First-principles data

According to r2SCAN, manganese(IV) selenite [P2$_{1}$/c] has a total magnetic moment per atom of 0.00 μ_B/atom.